Zr2Fe3Ga (P63/mmc) | DFT-r2SCAN | zirconium 4d occupation number per atom: 3.2 | centroid of the occupied Zr 4d PDOS (E_F = 0): -2.07 eV | iron 3d occupation number per atom: 6.7 | centroid of the occupied Fe 3d PDOS (E_F = 0): -2.45 eV | gallium 4s occupation number per atom: 1.2 | centroid of the occupied Ga 4s PDOS (E_F = 0): -7.25 eV
Ba2LuReO6 (Fm-3m) | DFT-r2SCAN | rhenium 5d occupation number per atom: 4.3 | centroid of the occupied Re 5d PDOS (E_F = 0): -4.96 eV | oxygen 2p occupation number per atom: 5.0 | centroid of the occupied O 2p PDOS (E_F = 0): -4.48 eV
MnSO4 (Pnma) | r²SCAN+U | manganese 3d occupation number per atom: 5.1 | mean energy of the filled manganese 3d states measured from the valence band edge: -2.18 eV | sulfur 3p occupation number per atom: 1.2 | mean energy of the filled sulfur 3p states measured from the valence band edge: -7.33 eV | oxygen 2p occupation number per atom: 5.0 | mean energy of the filled oxygen 2p states measured from the valence band edge: -4.11 eV
Au4P8Si (I41/a) | DFT-r2SCAN | gold 5d occupation number per atom: 9.6 | mean energy of the filled gold 5d states measured from the valence band edge: -4.46 eV | silicon 3p occupation number per atom: 2.5 | mean energy of the filled silicon 3p states measured from the valence band edge: -5.80 eV | phosphorus 3p occupation number per atom: 3.6 | mean energy of the filled phosphorus 3p states measured from the valence band edge: -4.74 eV
LiOPuSe (P4/nmm) | DFT-r2SCAN | selenium 4p occupation number per atom: 5.0 | mean energy of the filled selenium 4p states measured from the valence band edge: -3.43 eV
InPd2Ti2 (P42/mnm) | DFT-r2SCAN | indium 5p occupation number per atom: 2.5 | centroid of the occupied In 5p PDOS (E_F = 0): -2.90 eV
Cu3In (Pmmn) | DFT-r2SCAN | copper 3d occupation number per atom: 9.8 | centroid of the occupied Cu 3d PDOS (E_F = 0): -3.20 eV | indium 5s occupation number per atom: 1.3 | centroid of the occupied In 5s PDOS (E_F = 0): -6.36 eV | indium 5p occupation number per atom: 2.8 | centroid of the occupied In 5p PDOS (E_F = 0): -3.68 eV
AsLaPPd2 (P4/nmm) | DFT-r2SCAN | lanthanum 5d occupation number per atom: 2.1 | centroid of the occupied La 5d PDOS (E_F = 0): -2.94 eV | lanthanum 4f occupation number per atom: 0.2 | centroid of the occupied La 4f PDOS (E_F = 0): -2.10 eV | palladium 4d occupation number per atom: 9.2 | centroid of the occupied Pd 4d PDOS (E_F = 0): -3.74 eV
Fe2MgO6Sn (R3) | r²SCAN+U | iron 3d occupation number per atom: 5.7 | mean energy of the filled iron 3d states measured from the valence band edge: -5.47 eV | tin 5s occupation number per atom: 0.6 | mean energy of the filled tin 5s states measured from the valence band edge: -6.48 eV | tin 5p occupation number per atom: 0.9 | mean energy of the filled tin 5p states measured from the valence band edge: -4.09 eV
AgMo2O13P3 (P21/c) | r²SCAN+U | oxygen 2p occupation number per atom: 4.9 | mean energy of the filled oxygen 2p states measured from the valence band edge: -4.30 eV
InNi2Sr (Pmma) | DFT-r2SCAN | nickel 3d occupation number per atom: 8.9 | centroid of the occupied Ni 3d PDOS (E_F = 0): -1.59 eV | indium 5s occupation number per atom: 1.5 | centroid of the occupied In 5s PDOS (E_F = 0): -5.69 eV | indium 5p occupation number per atom: 2.6 | centroid of the occupied In 5p PDOS (E_F = 0): -2.20 eV
Ba3Mg2Sb4 (C2/m) | r²SCAN+rVV10 | barium 5p occupation number per atom: 6.0 | centroid of the occupied Ba 5p PDOS (E_F = 0): -13.71 eV | antimony 5s occupation number per atom: 1.8 | centroid of the occupied Sb 5s PDOS (E_F = 0): -8.74 eV | antimony 5p occupation number per atom: 4.7 | centroid of the occupied Sb 5p PDOS (E_F = 0): -1.86 eV
InSn3Sr4 (Pmm2) | DFT-r2SCAN | tin 5p occupation number per atom: 3.6 | centroid of the occupied Sn 5p PDOS (E_F = 0): -1.91 eV
CoNaSe3Ti (P21/m) | DFT-r2SCAN | cobalt 3d occupation number per atom: 7.7 | mean energy of the filled cobalt 3d states measured from the valence band edge: -2.42 eV | titanium 3d occupation number per atom: 2.7 | mean energy of the filled titanium 3d states measured from the valence band edge: -2.68 eV | selenium 4p occupation number per atom: 4.7 | mean energy of the filled selenium 4p states measured from the valence band edge: -3.31 eV
Cu2Pu (Imma) | DFT-r2SCAN | plutonium 6d occupation number per atom: 2.7 | centroid of the occupied Pu 6d PDOS (E_F = 0): -2.70 eV | plutonium 5f occupation number per atom: 5.4 | centroid of the occupied Pu 5f PDOS (E_F = 0): -1.01 eV | copper 3d occupation number per atom: 9.7 | centroid of the occupied Cu 3d PDOS (E_F = 0): -3.25 eV
AuGeTm (P63mc) | DFT-r2SCAN | thulium 5d occupation number per atom: 2.2 | centroid of the occupied Tm 5d PDOS (E_F = 0): -3.90 eV | gold 5d occupation number per atom: 9.5 | centroid of the occupied Au 5d PDOS (E_F = 0): -6.18 eV | germanium 4s occupation number per atom: 1.4 | centroid of the occupied Ge 4s PDOS (E_F = 0): -9.80 eV